TiPtZn (Cmcm)
functional: r2SCAN
bulk resistivity at room temperature: 53.7 micro-ohm cm